Computed values

We ran r2SCAN+rVV10 on triclinic C8H7F3O6PbS (space group #2) and found that its electron mass (at 7° from c) is 3.7 m_e, its electron mass (at 6° from the normal to the ac plane) is 5.1 m_e and its electron mass (at 5° from the normal to the bc plane) is 6.9 m_e.
We ran DFT-r2SCAN on tetragonal Sc2TiRu3 (space group #123) and found that its interband ε2 (3 eV) is 22 and its interband ε2 (5 eV) is 13.
We ran DFT-r2SCAN on monoclinic Pd6AgBi2 (space group #12) and found that its states at Fermi level with spin-orbit coupling is 0.41 per eV per atom.
When KCaAt3 (space group Cmcm) is calculated with r2SCAN+rVV10, the mean Bader charge (K) is 0.83 e, the mean Bader charge (Ca) is 1.50 e and the mean Bader charge (At) is -0.77 e.